Computed values

* Ba3In2As2P2 [Cm]: DFT (LDA) (remark: doubtful: it includes the strain energy of another functional's geometry) formation energy referenced to the C2/m phases of Ba3In2As4 and Ba3In2P4 3.012 meV per atom